DFT results

Within r²SCAN+rVV10, ClF3 adsorbed on bare θ-TaN(0001), ending in Ta (coverage 1.12 per nm², reacted: split into Cl (on Ta) and 3 × F (on Ta), 3 Cl-F bonds opened) (remark: the surface is metastable, as it has a lower form) is found to have a nonlocal dispersion contribution to the adsorption energy of -0.45 eV.